Computed values

PBEsol gives the (001) surface of diamond cubic Si (Fd-3m) (20.4 Å film, hydrogen-capped) a z_max − z_min of the non-H nuclei in the slab of 18.95 Å and a minimum interatomic distance excluding H atoms of 2.338 Å. PBE predicts that the ordered Si0.5Ge0.5(010) surface (Cm, no. 8) (6.0 Å film, hydrogen-capped) has a z_max − z_min of the non-H nuclei in the slab of 3.951 Å and a minimum interatomic distance excluding H atoms of 2.356 Å. PBEsol gives the hexagonal-diamond germanium(11-20) surface (P6_3/mmc, no. 194) (12.0 Å film, hydrogen-capped) a z_max − z_min of the non-H nuclei in the slab of 9.928 Å and a minimum interatomic distance excluding H atoms of 2.437 Å. PBE gives the α-elemental tin(311) surface (Fd-3m, no. 227) (10.0 Å film, hydrogen-capped) a z_max − z_min of the non-H nuclei in the slab of 9.514 Å and a minimum interatomic distance excluding H atoms of 2.850 Å.